Simulation summary

SevenNet-l3i5 (machine-learned potential) predicts that Au1 Co1 Pt8 Zn6 (Cmmm) has a formation energy of -0.4 eV per atom.